Simulation summary

Within PBE, Nb₃Ta₂C₅ [P6̄m2, hexagonal] is found to have a V/N of 11.7 Å3/atom. matlockite-type LaOI was studied in PBE, where its lowest q = 0 optical phonon frequency ν_opt (minus sign if imaginary) equals 49.01 cm-1, its relative permittivity εr (electronic contribution, averaged over directions) equals 4.243, its isotropically averaged refractive index n(λ → ∞) equals 2.060 and its optical anisotropy Δn (ne − no) equals -0.267. Ni₂PtCoSi₄ [Pm, monoclinic] (uniaxial strain ∥ [001]: -1%) was studied in GFN1-xTB (tight binding) (remark: doubtful: it relaxed to a cell whose proportions differ from the given one's by over 8%), where its V/N equals 13.9 Å3/atom. Within PBEsol, Ba2NbSnO6 [P4/mmm] (at 5 GPa) is found to have a V/N of 13.6 Å3/atom.